Within PET-MAD-S 1.6 (machine-learned potential), a neutral Ti-on-Hf antisite in HfTi4N5 (space group R-3m) (40-atom cell, from the pure elements) is found to have a defect formation energy of -0.25 eV.

Neutral Cu at an interstitial site ($\mathrm{Cu_{i}}$) in ordered MoS$_{0.25}$Te$_{1.75}$ (space group P3m1) (36-atom simulation cell, with respect to the elemental phases) was studied in optB88-vdW (remark: doubtful: it includes the strain energy of another functional's geometry), where its defect formation energy equals 1.13 eV.

Within PBE+D3(BJ), a neutral Ti vacancy in TiMoS3Se (space group P3m1) (24-atom cell, from the pure elements) is found to have a defect formation energy of 5.33 eV.

Within DFT-LDA, neutral H at an interstitial site ($\mathrm{H_{i}}$) in RuCuAl$_4$ (space group I422) (24-atom simulation cell, with respect to the elemental phases) (remark: doubtful: it includes the strain energy of another functional's geometry) is found to have a defect formation energy of 0.00 eV.

A neutral Hf vacancy in a sheet of HfSTe (under +2% of biaxial strain in its plane, 36-atom cell, from the pure elements) was studied in DFT (PBE), where its defect formation energy equals 4.58 eV.

Within DFT (r2SCAN), neutral antisite Sb on the Ag sublattice (SbAg) (3-fold site) in Ag$_5$HgSbO$_6$ (space group P$\bar{3}$1c) (26-atom simulation cell, with respect to the elemental phases) is found to have a defect formation energy of 0.01 eV.

A neutral vacancy on the P sublattice (VP) (site 3 of 7) in GaAl$_6$P$_7$ (space group Cm) (42-atom simulation cell, with respect to the elemental phases) was studied in DFT (PBE) (remark: doubtful: it includes the strain energy of another functional's geometry), where its defect formation energy equals 3.74 eV.

Neutral antisite Si on the C sublattice (SiC) in Si$_7$C (space group P$\bar{4}$m2) (32-atom supercell, C-rich conditions) was studied in PET-OMAD-S (machine-learned potential), where its defect formation energy equals -1.53 eV.

Within DFT-LDA, a neutral vacancy on the O sublattice (VO) (site 4 of 4) in ordered YTa$_{0.5}$Nb$_{0.5}$O$_4$ (space group C2) (24-atom simulation cell, with respect to the elemental phases) (remark: doubtful: it includes the strain energy of another functional's geometry) is found to have a defect formation energy of 6.93 eV.

A neutral Mg interstitial in MgSe2O5 (space group Pbcn) (32-atom cell, from the pure elements) was studied in DFT (PBEsol), where its defect formation energy equals -1.62 eV.

A neutral vacancy on the O sublattice (VO) (site 3 of 5) in ordered Ge$_{0.5}$Si$_{0.5}$O$_2$ (space group C2) (36-atom simulation cell, with respect to the elemental phases) was studied in r²SCAN+D3(BJ) (remark: doubtful: it includes the strain energy of another functional's geometry), where its defect formation energy equals 4.13 eV.

A neutral In vacancy in InSb (space group P3m1) (36-atom cell, In-rich) was studied in PBE+D3(BJ) (remark: doubtful: it includes the strain energy of another functional's geometry), where its defect formation energy equals 2.49 eV.

A neutral vacancy on the O sublattice (VO) (next to 1 Al) in CdAl$_2$SnO$_6$ (space group P$\bar{3}$m1) (30-atom simulation cell, with respect to the elemental phases) was studied in rev-vdW-DF2, where its defect formation energy equals 2.19 eV.

Within LAK, neutral antisite Bi on the Sb sublattice (BiSb) in a sheet of SnBiSbTe$_4$ (28-atom simulation cell, with respect to the elemental phases) (remark: doubtful: it includes the strain energy of another functional's geometry) is found to have a defect formation energy of -0.21 eV.

Neutral antisite Al on the P sublattice (AlP) in In$_2$AlPAs$_2$ (space group Cm) (36-atom simulation cell, with respect to the elemental phases) was studied in DFT (PBE) (remark: doubtful), where its defect formation energy equals 2.74 eV.

Within SevenNet-l3i5 (machine-learned potential), neutral antisite C on the Ge sublattice (CGe) (site 2 of 2) in Si$_3$CGe$_2$ (space group P3m1) (24-atom simulation cell, with respect to the elemental phases) is found to have a defect formation energy of -0.11 eV.

Neutral antisite Se on the Te sublattice (SeTe) (site 2 of 4) in ordered Sn$_{0.2}$Ge$_{0.8}$Se$_{0.2}$Te$_{0.8}$ (space group Cm) (30-atom simulation cell, with respect to the elemental phases) was studied in rVV10, where its defect formation energy equals -0.22 eV.

A neutral vacancy on the P sublattice (VP) in LiNiP$_2$O$_7$ (space group C2) (33-atom simulation cell, with respect to the elemental phases) was studied in r²SCAN+rVV10 (remark: doubtful: it includes the strain energy of another functional's geometry), where its defect formation energy equals 10.94 eV.

A neutral vacancy on the Ni sublattice (VNi) in CdNiO$_2$ (space group R$\bar{3}$m) (28-atom simulation cell, with respect to the elemental phases) was studied in DFT (PBE) (remark: doubtful: it includes the strain energy of another functional's geometry), where its defect formation energy equals 1.06 eV.

Within MACE-MPA-0 (machine-learned potential), a neutral vacancy on the chlorine sublattice in antifluorite dipotassium hexachloroplatinate (relative to the pure elements, supercell of 36 atoms) is found to have a defect formation energy of 1.63 eV.

A neutral Zr vacancy (site 1 of 2) in Zr4MoC5 (space group R-3m) (30-atom cell, from the pure elements) was studied in PET-MAD-S 1.6 (machine-learned potential), where its defect formation energy equals 7.42 eV.

Within DFT (PBE), a neutral vacancy on the Ga sublattice (VGa) (site 4 of 5) in Ga$_5$AlN$_6$ (space group Cm) (36-atom simulation cell, with respect to the elemental phases) is found to have a defect formation energy of 6.97 eV.

A neutral vacancy on the N sublattice (VN) (next to 6 Sc) in Y$_2$Sc$_2$AlN$_5$ (space group R$\bar{3}$m) (30-atom simulation cell, with respect to the elemental phases) was studied in DFT (PBEsol), where its defect formation energy equals 3.53 eV.

Within DFT (PBE), a neutral In-on-Sc antisite in ScInN2 (space group R-3m) (under +1.6% of biaxial strain in the (0001) plane ({111} on the underlying cubic axes), 28-atom cell, from the pure elements) (remark: doubtful: it includes the strain energy of another functional's geometry) is found to have a defect formation energy of 4.58 eV.